First-principles data

formula  symmetry  system  theory  remark  result
NbHfC2  R-3m, rhombohedral  -  PW91  -  density of states within about 0.2 eV of the Fermi energy 0.326 states/eV per atom; Fermi velocity averaged over the Fermi surface 6.189 10⁵ m/s
Co3PtGeSi3  Pm, monoclinic  at the lattice parameters of Co3NiGeSi3  PBE  -  density of states within about 0.2 eV of the Fermi energy 0.308 states/eV per atom
WMoN2  P-3m1  -  PBEsol  -  density of states within about 0.2 eV of the Fermi energy 0.453 states/eV per atom; Fermi velocity averaged over the Fermi surface 7.230 10⁵ m/s
NbMoS3Se  P3m1, trigonal  uniaxial strain ∥ [1-100]: +1%, transverse dimensions constant  PBE  -  density of states within about 0.2 eV of the Fermi energy 0.450 states/eV per atom
Hf4Ru2BN  P-3m1, trigonal  at the lattice parameters of Hf4Mo2BN  r2SCAN  -  density of states within about 0.2 eV of the Fermi energy 0.702 states/eV per atom
Ag3Cd  Pnnm, orthorhombic  -1% isotropic strain within the (100) plane  PBE  -  density of states within about 0.2 eV of the Fermi energy 0.281 states/eV per atom; strain energy per atom 1.568 meV atom⁻¹; mean in-plane stress σ∥ (positive = tensile) -1.260 GPa
VTiCN  P4/mmm, tetragonal  -  r2SCAN  -  density of states within about 0.2 eV of the Fermi energy 0.515 states/eV per atom; Fermi velocity averaged over the Fermi surface 5.093 10⁵ m/s
fcc calcium metal  -  -  vdW-DF-cx  -  density of states within about 0.2 eV of the Fermi energy 1.238 states/eV per atom
LaScIn6  P4/mmm  -  PBE  doubtful  density of states within about 0.2 eV of the Fermi energy 0.474 states/eV per atom
CoAg  P-6m2, hexagonal  -  PBE  -  density of states within about 0.2 eV of the Fermi energy 1.033 states/eV per atom; Fermi velocity averaged over the Fermi surface 3.317 10⁵ m/s; spin polarization near EF -70.59 %; maximum spin magnetic moment on a single atom 1.783 μ_B
InBAsSb  R3m, rhombohedral  1 GPa  PBE  -  density of states within about 0.2 eV of the Fermi energy 0.343 states/eV per atom; Fermi velocity averaged over the Fermi surface 8.994 10⁵ m/s
Fe2Ru3Ni3  Pmmm, orthorhombic  -  PBEsol  -  density of states within about 0.2 eV of the Fermi energy 1.094 states/eV per atom; spin polarization near EF 2.30 %; maximum spin magnetic moment on a single atom 2.360 μ_B
rutile platinic oxide  P4_2/mnm, tetragonal  -  r2SCAN  doubtful  density of states within about 0.2 eV of the Fermi energy 0.350 states/eV per atom
ZrTa3Si4  Pmmm, orthorhombic  -  PBEsol  -  density of states within about 0.2 eV of the Fermi energy 0.389 states/eV per atom
Mn2Fe2PtNi3  Amm2, orthorhombic  -0.5% [100] uniaxial strain  PBEsol  -  density of states within about 0.2 eV of the Fermi energy 1.060 states/eV per atom; spin polarization near EF -14.11 %; maximum spin magnetic moment on a single atom 3.018 μ_B; strain energy per atom 0.371 meV atom⁻¹; tension-positive uniaxial stress -0.815 GPa
Li6CSe  P-6m2, hexagonal  3 GPa  r2SCAN  -  density of states within about 0.2 eV of the Fermi energy 0.091 states/eV per atom